Simulation summary

With PBE0-D3(BJ) on r²SCAN+rVV10 geometries, we obtain for the reaction Si-C + HBr → Si-Br + H-C of one molecule with one Si-C bond in a-SiC:H with 42 at.% H (modeled as Si40C44H60) (one 1.9 Å bond, chosen for its low-lying saddle point, between the attacked Si (bonded to 4 C) and the leaving C (bonded to 4 Si, at 84°, 104° and 136° to the bond)) (remark: the glass is a bond-switching model) a computed gap of the cell at Γ (before the molecule comes) of 4.57 eV and a computed gap of the cell at Γ (in the product) of 4.49 eV. With PBE0-D3(BJ) on r²SCAN+rVV10 geometries, we obtain for the reaction Si-C + CH3OH → Si-OCH3 + H-C of one molecule with one Si-C bond in H-containing amorphous SiBCN (8 at.% H, simulated as Si28B24N54C8H10) (site selected as typical, Si–C distance 1.9 Å, first shell of 2 N and 2 C for the attacked Si, 2 B and 2 Si for the leaving C, Si–C–neighbor angles 95°, 115°, 130°) (remark: the glass is a bond-switching model; this glass's gap and easiest reactions may be those of defects; the attacked bond doesn't fully break) a computed gap of the cell at Γ (at the transition state) of 4.08 eV and a computed gap of the cell at Γ (in the product) of 3.94 eV. With PBE0-D3(BJ) on r²SCAN+rVV10 geometries, we obtain for the reaction Si-N + HCl → Si-Cl + H-N of one molecule with one Si-N bond in silicon-rich a-SiN:H ([H] = 13 at.%, cell composition Si52N56H16) (at one 1.76 Å bond picked for a low product, with the attacked Si bonded to 1 H, 2 N and 1 Si, and the leaving N to 3 Si at angles of 119° and 125° to the bond) (remark: the glass is a bond-switching model; the highest of 2 saddles; leaves out any barrier to the bond's final parting; a higher saddle may lie on the way) a computed gap of the cell at Γ (at the transition state) of 4.06 eV. With r²SCAN+rVV10, we obtain for the reaction Si-O + H2S → Si-SH + H-O of one molecule with one Si-O bond in OSG network (SiCOH) of composition Si32C16O48H32 whose bridging units are 25% CH2 (for one representative 1.62 Å Si–O bond, attacked Si coordinated by 4 O, leaving O by 2 Si, Si–O–Si angle 136°) (remark: the glass is a bond-switching model) a computed gap of the cell at Γ (before the molecule comes) of 5.50 eV, a computed gap of the cell at Γ (with the molecule beside it, before it reacts) of 4.98 eV and a computed gap of the cell at Γ (in the product) of 4.96 eV. With PBE0-D3(BJ) on r²SCAN+rVV10 geometries, we obtain for the reaction Zn-O + HBr → Zn-Br + H-O of one molecule with one Zn-O bond in vitreous InGaZnO4 (for one 1.98 Å bond taken as typical, with O (coordinated to 3 Zn and 1 In, at 86°, 109° and 114° to the bond) displaced from the attacked Zn (4-fold coordinated by O)) (remark: a learned potential made the glass) a computed gap of the cell at Γ (before the molecule comes) of 3.24 eV. With PBE0-D3(BJ) on r²SCAN+rVV10 geometries, we obtain for the reaction Al-O + NH3 → Al-NH2 + H-O of one molecule with one Al-O bond in vitreous LaAlO3 (at one typical 1.76 Å bond of the attacked AlO4 unit, leaving O shared by 2 Al and 1 La, its other bonds at 120° and 134° to this one) (remark: a learned potential made the glass; the attacked bond doesn't fully break) a computed gap of the cell at Γ (at the transition state) of 5.86 eV and a computed gap of the cell at Γ (in the product) of 5.82 eV. With PBE0-D3(BJ) on r²SCAN+rVV10 geometries, we obtain for the reaction Ta-N + HBr → Ta-Br + H-N of one molecule with one Ta-N bond in vitreous Ta3N5 (single 1.93 Å bond picked for low TS energy, attacked Ta 6-fold coordinated by N, leaving N 2-fold coordinated by Ta, bond angle at that N 145°) (remark: a learned potential made the glass; the molecule falls apart with no barrier; the attacked bond doesn't fully break) a computed gap of the cell at Γ (in the product) of 2.99 eV. With PBE0-D3(BJ) on r²SCAN+rVV10 geometries, we obtain for the reaction La-O + CH3OH → La-OCH3 + H-O of one molecule with one La-O bond in amorphous La2O3 (at one 2.36 Å bond picked for a low transition state, with the attacked La bonded to 6 O, and the leaving O to 4 La at angles of 98°, 102° and 103° to the bond) (remark: a learned potential made the glass) a computed gap of the cell at Γ (before the molecule comes) of 5.41 eV.